Computed values

Within optB88-vdW, rhombohedral Sr2N (strontium nitride) in R-3m is found to have a formation energy of -0.75 eV/atom.
D022 Al3Ta was studied in PET-MAD-S 1.6 (machine-learned potential), where its formation energy equals -0.38 eV/atom. Experiment gives Al3Ta (I4/mmm) a formation enthalpy of -95.3 kJ/mol (298 K, Knudsen effusion mass spectrometry).